Computed values

Compound	System	Method	Remark	Ta 4f7/2 core-level binding energy relative to E_F (calibrated against one experimental peak) [eV]	Ta 4f7/2 core-level shift with respect to the substrate line [eV]	Initial-state contribution to the Ta 4f7/2 core-level shift relative to the substrate peak [eV]	Ta 4f7/2 core-level shift from the substrate line (final-state part only) [eV]
bare Ta(110)	surface Ta atom (bonded to 10 Ta, and to Cl of the adsorbate; level with the adsorbate-free surface's top heavy atom; one of 7 alike) beside reacted MoCl5 (split into Mo (on Ta) and 5 × Cl (on Ta)), coverage 0.81 per nm²	r2SCAN ΔSCF on r2SCAN+rVV10 geometries	its lab check passed, but had no case like this; other products may be lower	21.96	0.39	0.50	-0.11